Simulation summary

compound  symmetry  system  theory  remark  result
cubic Au  Fm-3m  unsupported 3.1-nm-thick nanosheet with (100) faces, made, 15 atomic layers, 300 K, current along [001]  PBEsol + non-self-consistent spin-orbit coupling on rescaled r2SCAN geometries  not checked against measurements  ballistic conductance per width 32.8 G₀/nm; ballistic conductance per cross-sectional area 0.831 ×10¹⁵ S/m²; ratio to the bulk's ballistic conductance per area 0.941; ratio to the bulk's conductivity (at the same constant relaxation time) 0.910
Rh  Fm-3m  free-standing 1.1 nm thick (111) film, 5 atomic layers, with 8 O atoms/nm² adsorbed in an ordered layer on the top face, 300 K, current along [1-21]  PBEsol on rescaled r2SCAN geometries  not checked against measurements; functionals differ widely on its moments  ballistic conductance per width (Fermi level shifted by -0.2 eV) 22.2 G₀/nm; ballistic conductance per width (Fermi level shifted by -0.1 eV) 23.7 G₀/nm; ballistic conductance per width (Fermi level shifted by +0.1 eV) 21.1 G₀/nm; ballistic conductance per width (Fermi level shifted by +0.2 eV) 20.9 G₀/nm